DFT results

crystal & symmetry & system & experimental value & functional & remark & result \\
\hline
MoRu7 & No. 187 & - & - & optB86b-vdW & - & mean density of states in a window of roughly ±0.2 eV centred on EF 0.889 states/eV per atom \\
HfNb3Si2C6 & P3m1 & - & - & SOGGA11 & - & mean density of states in a window of roughly ±0.4 eV centred on EF 0.396 states/eV per atom \\
ordered MgS0.5Te0.5 & No. 160 & - & - & r²SCAN & without LO-TO splitting & highest phonon wavenumber at q = 0 (without LO–TO splitting) 376 cm⁻¹ \\
Nb8CuAg3 & No. 107 & - & - & PBEsol & - & ΔHf 0.11 eV atom⁻¹ \\
B19 MoRh & Pmma & +1.5% shear strain between [100] and [001] & unstrained MoRh (phase not stated): band gap = 0 eV (a metal, no gap) & PBEsol & - & computed VBM–CBM gap 0.00 eV \\
TiMoAu & No. 129 & - & - & HISS+SOC & - & average volume per atom 15.9 Å3/atom \\
AgGaSn & No. 69 & - & - & PBEsol & - & mean density of states in a window of roughly ±0.2 eV centred on EF 0.391 states/eV per atom; isotropically averaged Drude plasma energy 7.152 eV; direction-averaged ρλ 10.25 10⁻¹⁶ Ω m² \\
PbCd5Se6 & R3 & - & - & HSE06 & - & computed minimum direct band gap 1.963 eV \\